With r2SCAN, we obtain for ordered RhAl$_{0.5}$In$_{0.5}$ (P$\bar{3}$m1) (3 + 3 superlattice) a DOS near E$_F$ (about ±0.4 eV) of 0.398 states/eV per atom.